According to r²SCAN, the (010) surface of Ga2O3 (C2/m) (β-gallia-type structure, axes b < c < a, β = 104°, 13.7 Å slab, relaxed in the 1×1 cell, a cut that shares one atomic plane's atoms between the two sides, with Ga and O outermost on both sides, for the O atom 0.21 Å below the outermost atom) (remark: a lower structure may be missing; may depend on the slab's thickness; the clean faces are a reconstruction, which may need heat to form) has an outward relaxation relative to the bulk-terminated position of -0.06 angstrom, an in-plane displacement from the bulk position of 2.14 angstrom, a net Bader charge of -1.21 e and a minimum O-Ga distance of 1.785 angstrom.
At the r²SCAN level, the (110) face of CeO2 (cerium dioxide) (Fm-3m) (C1-type slab 15.4 Å thick relaxed in 1×1, split between atomic planes 1.92 Å apart, outer layer of Ce and O on both sides, the outermost O site) (remark: may depend on the slab's thickness) shows an outward relaxation relative to the bulk-terminated position of -0.04 angstrom, an in-plane displacement from the bulk position of 0.07 angstrom, a net Bader charge of -1.16 e and a minimum O-Ce distance of 2.293 angstrom.
At the r²SCAN level, the (100) face of NiGa (Pm-3m) (outermost Ni atom on the Ni-terminated side of a relaxed Ga/Ni-terminated slab, 17.3 Å thick, 1×1 surface cell, interlayer spacing 1.44 Å at the cut) (remark: r2SCAN probably overstates the clean faces' magnetism) shows an outward relaxation relative to the bulk-terminated position of -0.15 angstrom, an in-plane displacement from the bulk position of 0.00 angstrom, a net Bader charge of -0.20 e and a minimum Ni-Ga distance of 2.379 angstrom.
According to PBEsol, a kink in the [1-11]-oriented step on the (110) surface of W (tungsten) (Im-3m) (9-fold coordinated W site (neighbors within 3.28 Å) on vicinal (11 7 -2) with 8.7 Å wide terraces and a kink–kink distance of 7.3 Å, no reconstruction) has an outward relaxation perpendicular to the vicinal surface relative to the bulk-terminated position of -0.14 angstrom, an average bond length change relative to bulk of -1.9 % and a centre of the occupied d band (εd − EF) of -2.26 eV.
At the PBEsol level, the open [1-100] step on the (0001) surface of Ti (titanium) (P6_3/mmc) (one-layer steps of two kinds in turn on the unreconstructed vicinal (11-27), 5.1 Å terraces, for the Ti atom having 9 neighbours within 3.41 Å) shows an outward relaxation perpendicular to the vicinal surface relative to the bulk-terminated position of 0.08 angstrom, an average bond length change relative to bulk of -0.3 % and a centre of the occupied d band (εd − EF) of -1.02 eV.
According to PBEsol, the open step along [11-2] on the Ti-terminated (111) surface of TiN (titanium mononitride) (Fm-3m) (unreconstructed single-layer step on vicinal (375), 7.4 Å terraces, second-lowest-energy edge termination (PBEsol, mid-range μ), least-coordinated atom Ti with CN 2, stoichiometric, averaged over Ti sites with 3 neighbours within 2.53 Å) has an outward relaxation perpendicular to the vicinal surface relative to the bulk-terminated position of -0.10 angstrom, an average bond length change relative to bulk of -3.9 % and a centre of the occupied d band (εd − EF) of -2.52 eV.
According to PBEsol, a kink in the step along [1-11] on the (110) surface of NiAl (Pm-3m) (unreconstructed, from the vicinal (6 5 -2) surface with kinks 8.3 Å apart and terraces 7.7 Å wide, the sort of kink that has 0.5 more Al atoms than the crystal and its terraces would have, for the Al atom with 7 neighbours within 2.98 Å) has an outward relaxation perpendicular to the vicinal surface relative to the bulk-terminated position of -0.13 angstrom and an average bond length change relative to bulk of -1.7 %.
At the PBEsol level, the open step along [11-2] on the (111) surface of CoSi2 (fluorite structure, unreconstructed, terrace ending in a whole Si-Co-Si layer, one layer high, from the vicinal (597) surface with terraces 13.2 Å wide, lowest-energy edge termination in PBEsol at midway chemical potentials, whose least coordinated atom is Si with 5 neighbours, with 1 more Si atom per period than the crystal and its terraces would have, for the Co atom with 6 neighbours within 2.76 Å) shows an outward relaxation perpendicular to the vicinal surface relative to the bulk-terminated position of -0.07 angstrom, an average bond length change relative to bulk of -1.6 % and a centre of the occupied d band (εd − EF) of -2.08 eV.
According to PBEsol, the (001) surface of FePd (P4/mmm) (L10 structure, 18.6 Å slab, relaxed in the 1×1 cell, cut between atomic planes 1.86 Å apart, with Fe outermost on one side and Pd on the other, on the side cut with Pd outermost, for the outermost Pd atom) has an outward relaxation relative to the bulk-terminated position of -0.07 angstrom, an in-plane displacement from the bulk position of 0.00 angstrom, a net Bader charge of -0.30 e, a minimum Pd-Fe distance of 2.594 angstrom and an on-site magnetic moment m of 0.32 μ_B.
At the r²SCAN level, the (001) face of TiSi (titanium monosilicide) (Pnma) (FeB-type, b < c < a setting, slab thickness 20.0 Å, 1×1 cell relaxation, interplanar spacing at the cut 1.28 Å, Ti on both outer faces, Ti atom lying 0.10 Å under the outermost atom) shows an outward relaxation relative to the bulk-terminated position of -0.17 angstrom, an in-plane displacement from the bulk position of 0.24 angstrom, a net Bader charge of 1.18 e and a minimum Ti-Si distance of 2.479 angstrom.
According to r²SCAN, the (01-11) surface of Al2O3 (R-3c) (corundum-type structure, 11.8 Å slab, relaxed in the 1×1 cell, a corrugated cut whose sides interlock by 0.44 Å, with O outermost on both sides, for the outermost O atom) (remark: may depend on the slab's thickness) has an outward relaxation relative to the bulk-terminated position of -0.04 angstrom, an in-plane displacement from the bulk position of 0.06 angstrom, a net Bader charge of -1.64 e and a minimum O-Al distance of 1.724 angstrom.